First-principles data

PET-MAD-S 1.6 (machine-learned potential) predicts that tetragonal ThPt₂ intermetallic in No. 139 has a ΔEf of -1.34 eV atom⁻¹.
r²SCAN gives Mn3SnN in Cmcm (remark: doubtful: it relaxed to a cell whose proportions differ from the given one's by over 8%) a ΔEf of -0.21 eV atom⁻¹.